Simulation summary

Al/V co-substituted Pca2₁ ZrO₂ (Al on 3.12% of cation sites, V on 3.12% of cation sites) (stress-free, one quasi-random Zr30AlVO64 cell, single domain, axis 1 the long one and 3 along the polarization as counted from fluorite) was studied in HSE06 (remark: not checked against measurements), where its second-order elastic constant C44 equals 76 GPa, its second-order elastic constant C55 equals 57 GPa and its second-order elastic constant C66 equals 96 GPa.
Within LDA, Pca2₁ Hf₀.₅Zr₀.₅O₂ with 6.25% Sr on cation sites, compensated by vacancies on 3.12% of O sites ((001) film at +2% biaxial strain, one quasi-random Hf15Zr15Sr2O62 cell, single domain, axis 1 the long one and 3 along the polarization as counted from fluorite) (remark: not checked against measurements) is found to have a second-order elastic constant C44 of 81 GPa, a second-order elastic constant C55 of 69 GPa and a second-order elastic constant C66 of 92 GPa.